Computed values

We ran spin-polarized r2SCAN+rVV10 on geometries relaxed without spin on a shorted capacitor of wurtzite GaN (0001) between N-ended VN(111) electrodes (8 cation planes thick, rock-salt VN strained to fit the film, abrupt single-domain model) (remark: the same calculation in r2SCAN+rVV10 missed its lab check; an electrode reconstructed; sensitive to spin; includes any change in the interface's bonding) and found that its n-type Schottky barrier for P away from the electrode relative to P toward it is -0.23 eV.

We ran LDA on r2SCAN+rVV10 geometries on the Ru/o-Hf0.5Zr0.5O2/Ru stack in short circuit ((111)-oriented Pca2_1 film, (0001)-oriented metal) (6 cation planes thick, ordered alloy, hcp Ru strained to fit the film, single domain, polarization counted from cubic fluorite, with Ga in place of all the outermost cations and 1/2 O removed for each outermost cation at its top interface, at the top electrode) (remark: the same calculation in r2SCAN+rVV10 missed its lab check; an interface reacted; includes any change in the interface's bonding) and found that its n-type Schottky barrier for P away from the electrode relative to P toward it is -0.44 eV.

We ran PBEsol on r2SCAN+rVV10 geometries on a capacitor at V = 0 (film: wurtzite Al0.86B0.14N (0001), both electrodes: TiN (111) with Ti termination) (rock-salt TiN contacts strained to fit a film 8 cation layers thick, ordered alloy with the less common cation in zigzag chains, single polarization domain) (remark: the same calculation in r2SCAN+rVV10 missed its lab check; an interface reacted; includes any change in the interface's bonding) and found that its n-type Schottky barrier for P away from the electrode relative to P toward it is -0.40 eV.

We ran PBEsol with a finer k-mesh on r2SCAN+rVV10 geometries on the Mo/o-ZrO2/Mo stack in short circuit ((001)-oriented Pca2_1 film, (110)-oriented metal) (8 cation planes thick, bcc Mo strained to fit the film, abrupt single-domain model, polarization counted from cubic fluorite, with 1 O removed for each outermost cation at its top interface, at the bottom electrode) (remark: the same calculation in r2SCAN+rVV10 missed its lab check; includes any change in the interface's bonding) and found that its n-type Schottky barrier for P away from the electrode relative to P toward it is -0.09 eV.

We ran spin-polarized r2SCAN+rVV10 on geometries relaxed without spin on an orthorhombic (Pca2_1) HfO2(001) ferroelectric capacitor with Ti-terminated TiN(111) electrodes at zero bias (8 cation planes thick, rock-salt TiN strained to fit the film, abrupt single-domain model, polarization counted from cubic fluorite, with 1 O removed for each outermost cation at its top interface, at the top electrode) (remark: the same calculation in r2SCAN+rVV10 missed its lab check; electrons in the film probably pin an interface's barrier; includes any change in the interface's bonding) and found that its n-type Schottky barrier for P away from the electrode relative to P toward it is 1.11 eV.

We ran PBEsol on r2SCAN+rVV10 geometries on a shorted capacitor of tetragonal (P4mm) PbZr0.5Ti0.5O3 (001) between Ir(001) electrodes (16 cation planes thick, ending in (Zr,Ti)O2 below and PbO above, ordered alloy, fcc Ir strained to fit the film, abrupt single-domain model, at the bottom electrode) (remark: the same calculation in r2SCAN+rVV10 missed its lab check; a band edge is near the Fermi level in r2SCAN+rVV10, so carriers may spill into the film; includes any change in the interface's bonding) and found that its n-type Schottky barrier for P away from the electrode relative to P toward it is 0.88 eV.

We ran PBEsol on r2SCAN+rVV10 geometries on the Rh(111)/w-Al0.86B0.14N(0001)/Rh(111) capacitor in short circuit (single-domain film of 8 cation layers, minority cations ordered in zigzag chains, sharp interfaces, fcc Rh electrodes strained to the film lattice) (remark: the same calculation in r2SCAN+rVV10 missed its lab check; includes any change in the interface's bonding) and found that its n-type Schottky barrier for P away from the electrode relative to P toward it is 0.80 eV.

When the Mo/o-Hf0.5Zr0.5O2/Mo stack in short circuit ((001)-oriented Pca2_1 film, (110)-oriented metal) (8 cation planes thick, ordered alloy, bcc Mo strained to fit the film, single domain, polarization counted from cubic fluorite, with In in place of all the outermost cations and 1/2 O removed for each outermost cation at its top interface, at the bottom electrode) is calculated with PBEsol on r2SCAN+rVV10 geometries (remark: the same calculation in r2SCAN+rVV10 missed its lab check; an interface reacted; includes any change in the interface's bonding), the n-type Schottky barrier for P away from the electrode relative to P toward it is 0.29 eV.